At the HSE06 at r²SCAN's lattice level, the N-B pair (N_C–B_Si) in 4H-silicon carbide (4H polytype, charge state 0, C_3v symmetry) shows a mean distance from B to 3 C neighbours (for the defect's B) of 1.657 Å and a mean distance from N to 3 Si neighbours (for the defect's N) of 1.802 Å.